[r2SCAN meta-GGA] TlPbI3 (Cmcm) (remark: doubtful): hole mass (harmonic mean over directions) = 0.754 m_e